{"formula": "Mo₃Ge₂", "sg": "Pnma", "xc": "r2SCAN", "density [g/cm3]": 9.11, "ΔE vs. competing phases [meV per atom]": 170, "cohesive energy [eV per atom]": 4.91, "density of states at the Fermi level [per eV per atom]": 0.75}
{"formula": "Mo₂Si₂O₇", "sg": "P2₁/c", "xc": "r2SCAN+U", "density [g/cm3]": 4.81, "ΔE vs. competing phases [meV per atom]": 45}
{"formula": "KSrGeNbO₆", "sg": "P6₃/mmc", "xc": "r2SCAN", "density [g/cm3]": 5.24, "ΔE vs. competing phases [meV per atom]": 49, "cohesive energy [eV per atom]": 5.60}
{"formula": "BeBr2", "sg": "Pca21", "measured": "BeBr2 (orthorhombic, Ibam): density 3.465 g/cm³ (298 K)", "xc": "rev-vdW-DF2", "density [g/cm3]": 3.83, "ΔE vs. competing phases [meV per atom]": 15}
{"formula": "SrW5Si3", "sg": "Pmm2", "xc": "r2SCAN", "density [g/cm3]": 11.28, "ΔE vs. competing phases [meV per atom]": 55, "cohesive energy [eV per atom]": 6.35, "density of states at the Fermi level [per eV per atom]": 0.31}
{"formula": "LaYNi₂Te₅", "sg": "C2", "xc": "r2SCAN+rVV10", "density [g/cm3]": 6.81, "ΔE vs. competing phases [meV per atom]": 61, "cohesive energy [eV per atom]": 4.46, "density of states at the Fermi level [per eV per atom]": 0.28}
{"formula": "RbOsO₄", "sg": "I4₁/amd", "xc": "r2SCAN", "density [g/cm3]": 4.83, "cohesive energy [eV per atom]": 4.74}
{"formula": "CuTaO3", "sg": "R-3c", "xc": "r2SCAN+U", "density [g/cm3]": 8.78}
{"formula": "Cr4Tc2NiAl2B6", "sg": "Cmmm", "xc": "PBEsol", "density [g/cm3]": 6.83, "ΔE vs. competing phases [meV per atom]": 14, "density of states at the Fermi level [per eV per atom]": 0.62}
{"formula": "HfGe2N4", "sg": "P2/m", "xc": "r2SCAN", "density [g/cm3]": 7.42, "ΔE vs. competing phases [meV per atom]": 49, "cohesive energy [eV per atom]": 5.44}
{"formula": "Ti₄Mn₂C₅As", "sg": "P6₃/mmc", "xc": "r2SCAN", "density [g/cm3]": 5.69, "cohesive energy [eV per atom]": 6.19, "density of states at the Fermi level [per eV per atom]": 0.227}
{"formula": "TiTaC", "sg": "P21/m", "xc": "r2SCAN", "density [g/cm3]": 9.90, "cohesive energy [eV per atom]": 7.45, "density of states at the Fermi level [per eV per atom]": 0.719}
{"formula": "Ga2TiO4Se", "sg": "Pbcm", "xc": "r2SCAN+U+rVV10", "density [g/cm3]": 5.12, "ΔE vs. competing phases [meV per atom]": 97, "density of states at the Fermi level [per eV per atom]": 0.03}
{"formula": "NaBaSb", "sg": "P-62m", "xc": "r2SCAN+rVV10", "density [g/cm3]": 4.47, "ΔE vs. competing phases [meV per atom]": -80, "cohesive energy [eV per atom]": 3.12}
{"formula": "LiMgGaAlPbBi", "sg": "Pm", "xc": "r2SCAN", "density [g/cm3]": 6.23, "ΔE vs. competing phases [meV per atom]": 40, "cohesive energy [eV per atom]": 2.70, "density of states at the Fermi level [per eV per atom]": 0.19}
{"formula": "MgCdSi", "sg": "Pm", "xc": "r2SCAN", "density [g/cm3]": 4.38, "ΔE vs. competing phases [meV per atom]": 76, "cohesive energy [eV per atom]": 2.51, "density of states at the Fermi level [per eV per atom]": 0.23}